- CaIrO3-type MgGeO3, Nb_Mg defect, 1 in every 6 substituted: WC (remark: doubtful: it includes the strain energy of another functional's geometry) energy of substitution 3.99 eV
- FeGa3 [P42/mnm], N_Ga defect (3-fold site), 1 in every 24 substituted: HSE (remark: doubtful: it includes the strain energy of another functional's geometry) energy of substitution 3.67 eV
- vysotskite (PdS), Mo_Pd defect (site 3 of 3), 1 in every 16 substituted: GAM (remark: doubtful: it includes the strain energy of another functional's geometry) energy of substitution 1.22 eV
- CdB2GeO6 [R-3], In_B defect, 1 in every 8 substituted: r²SCAN energy of substitution 4.75 eV
- 1T-PtS2 [P-3m1], Be substituting for Pt, 1 in 9: SevenNet-l3i5 (machine-learned potential) (remark: doubtful: it includes the strain energy of another functional's geometry) energy of substitution 0.75 eV
- MnFe3Se4 [P-42m], As_Se defect, 1 in every 16 substituted: r²SCAN (remark: doubtful: it includes the strain energy of another functional's geometry) energy of substitution 0.74 eV
- YPtP [P-6m2], Sc substituting for Y, 1 in 12: r²SCAN energy of substitution 0.68 eV
- CaPtAs [Pmc21], Ba substituting for Ca (next to 4 As and 6 Pt), 1 in 8: r²SCAN energy of substitution 0.60 eV
- La6BiSe5 [C2/m], Cl_Se defect (site 1 of 3), 1 in every 15 substituted: DFT-LDA (remark: doubtful: it includes the strain energy of another functional's geometry) energy of substitution 0.42 eV
- HfTeSe4, Cl_Se defect (next to 2 Hf and 1 Te) in a sheet, 1 in every 24 substituted: PET-OMAD-S (machine-learned potential) energy of substitution -0.91 eV
- NiAg4Al5 [Pm], In_Al defect (site 1 of 5), 1 in every 20 substituted: r²SCAN energy of substitution 0.45 eV
- ordered Si0.5Ge0.5 [Cm], Al_Si defect (next to 3 Ge and 1 Si), 1 in every 18 substituted: AM05 (remark: doubtful: it includes the strain energy of another functional's geometry) energy of substitution 0.69 eV
- thortveitite-type Ca2As2O7, Ge_As defect, 1 in every 6 substituted: r²SCAN+D3(BJ) (remark: doubtful: it includes the strain energy of another functional's geometry) energy of substitution 1.17 eV
- CaMgSn6 [P4/mmm], Ta_Ca defect, 1 in every 4 substituted: r²SCAN+SOC (remark: doubtful: it includes the strain energy of another functional's geometry) energy of substitution 3.10 eV
- Be3Nb [R-3m], vanadium at the Nb position (16-fold site), 1 in every 12 substituted: GGA-PBEsol energy of substitution 0.09 eV
- Sc5SbTe4 [I4/m], Br_Te defect, 1 in every 12 substituted: r²SCAN energy of substitution 0.61 eV